AlH3(NMe3) adsorbed on bare Ru(0001), intact molecule, surface coverage 0.99 nm^-2 by r2SCAN+rVV10 => shortest Al(adsorbate)-Ru(surface) bond length 2.42 angstrom, shortest H(adsorbate)-Ru(surface) bond length 1.69 angstrom, largest Δd(Al-H) on adsorption 0.263 angstrom, largest Δd(Al-N) on adsorption -0.061 angstrom